Pb2ScOsO6 [C2/m] by DFT (r2SCAN) -> lowest energy among non-FM spin configurations, referenced to FM -88 meV per magnetic atom
cobalt molybdenum nitride Co3MoN4 [P-43m] by DFT (r2SCAN) -> lowest energy among non-FM spin configurations, referenced to FM -119 meV per magnetic atom
intermetallic Mn2ZnGa [P4/mmm] by DFT (r2SCAN) -> lowest energy among non-FM spin configurations, referenced to FM -36 meV per magnetic atom
indium chromium oxide In2CrO3 [P2_1/c] by r²SCAN+U -> lowest energy among non-FM spin configurations, referenced to FM -23 meV per magnetic atom
KBa2RuNb2O9 [P2/m] by DFT (r2SCAN) -> lowest energy among non-FM spin configurations, referenced to FM -6 meV per magnetic atom
intermetallic FeNi3Al2 [P-3m1] by DFT (r2SCAN) -> lowest energy among non-FM spin configurations, referenced to FM -42.6 meV per magnetic atom
FeNi2Ge2As [Pnma] by DFT (r2SCAN) -> lowest energy among non-FM spin configurations, referenced to FM -65 meV per magnetic atom
Ni2W3Cl14 [P-1] by r²SCAN+U+rVV10 -> lowest energy among non-FM spin configurations, referenced to FM -118 meV per magnetic atom